With LAK on r2SCAN geometries, we obtain for a Zn atom (bonded to 4 O at 1.91 to 2.06 Å) in amorphous-phase InGaZnO$_{4}$ (defect-free, quenched sample 1) (remark: such values missed their lab check; a learned potential made the glass) a ⁶⁷Zn NMR quadrupolar coupling parameter C_Q of 23.6 MHz. With HSE06 on r2SCAN geometries, we obtain for a Zn atom (bonded to 4 O; 3.91 Å from the defect) at interstitial H (charge -1; as H on metal; nearest metals Zn at 1.5 Å, In at 2.0 Å, In at 3.3 Å, Zn at 3.6 Å and In at 3.7 Å) in amorphous In-Ga-Zn oxide (In:Ga:Zn = 1:1:2) (remark: such values missed their lab check; a learned potential made the glass; usually not the lowest form at this charge; includes a lasting rearrangement of the glass; the sign means little, as η is near 1) a ⁶⁷Zn NMR quadrupolar coupling parameter C_Q of -14.1 MHz. Calculations on a Zn atom (bonded to 4 O at 1.92 to 2.07 Å) in amorphous indium-zinc oxide (1:3 In:Zn) (defect-free, quenched sample 2) with r2SCAN with semicore states (remark: such values missed their lab check; a learned potential made the glass) yield a ⁶⁷Zn NMR quadrupolar coupling parameter C_Q of -19.4 MHz. Calculations on a Zn atom (bonded to 4 O; 3.41 Å from the defect) at an O vacancy (charge +2; the missing O was bonded to 1 In and 2 Zn; nearest metals In at 2.1 Å, Zn at 2.3 Å, Zn at 3.0 Å, Ga at 3.3 Å and Zn at 3.4 Å) in amorphous In-Ga-Zn oxide (In:Ga:Zn = 1:3:6) with LAK on r2SCAN geometries (remark: such values missed their lab check; a learned potential made the glass) yield a ⁶⁷Zn NMR quadrupolar coupling parameter C_Q of 35.8 MHz.